Calculated properties

At the DFT-HSE06 level, AgBC4N4 (space group P-43m) shows a bulk modulus of 33 GPa.
At the DFT-PBEsol level, Al4NiSc2Si2 (space group I4/mmm) shows a bulk modulus of 108 GPa.
At the PET-OMAD-S (machine-learned potential) level, Al2AuPtLa (space group P4/nmm) shows a bulk modulus of 104 GPa.
At the SevenNet-0 (machine-learned potential) level, CaSr2BaO4 (space group P4/mmm) shows a bulk modulus of 83 GPa.
At the r²SCAN+D3(BJ) level, AsNF2 (space group Cmc21) shows a bulk modulus of 16 GPa.
According to DFT-PBEsol, Sn2BaTe3 (space group Pmc21) has a bulk modulus of 32 GPa.
According to PET-OMat-S (machine-learned potential), SnGe5Se3TeS2 (space group Cm) has a bulk modulus of 31 GPa.
According to Stillinger-Weber (force field), Zn2Hg2CdSe5 (space group R3m) has a bulk modulus of 58 GPa.
At the MACE-MPA-0 (machine-learned potential) level, Sc6CuSe2 (space group P-62m) shows a bulk modulus of 74 GPa.
According to DFT-HSE06, Ti2MoP2 (space group P4/mbm) has a bulk modulus of 196 GPa.
At the PET-OMat-S (machine-learned potential) level, Si8Ge3C3Sn2 (space group Pm) shows a bulk modulus of 90 GPa.
At the DFT-PBEsol level, Cu2Ta3 (space group I4/mmm) shows a bulk modulus of 198 GPa.